DFT results

## orthorhombic Hf4TiSnSiGeO16 [Pmmm, no. 47]
r²SCAN results
directional harmonic mean hole mass ⟨1/m_h*⟩⁻¹: 1.867 m₀

## monoclinic Ga4Se3S [Cm, no. 8]
LDA results
calculated band gap: 0.9 eV

## monoclinic GeSi2N4 [Pm, no. 6], point defect C_N (site 4 of 8), 6.25% C
PBEsol results
total spin moment m_s of the cell: 1 μB
maximum site-projected spin moment: 0.370 μB

## tetragonal AlVO4 [I-4m2, no. 119]
PBEsol results
atomic volume: 10 Å3/atom